Calculated properties

According to MACE-MPA-0 (machine-learned potential), orthorhombic GeTiO3 in Amm2, orthorhombic (remark: without LO-TO splitting) has a highest zone-center phonon of 621 cm-1.
At the PET-MAD-S 1.6 (machine-learned potential) level, tetragonal Ba2ZrTiO6 in P4mm, tetragonal (under uniaxial strain of +2% in the [100] direction) (remark: without LO-TO splitting) shows a highest zone-center phonon of 721 cm-1.